First-principles data

formula	symmetry	theory	remark	result
NbNi₇	Fm-3m	LDA+SOC	-	mean density of states in a window of roughly ±0.2 eV centred on E_F 1.319 states/eV per atom; largest atomic spin magnetic moment 0.000 μB
ZrSiC2	P-4m2	MS2	doubtful: it includes the strain energy of another functional's geometry	formation enthalpy 0.11 eV atom⁻¹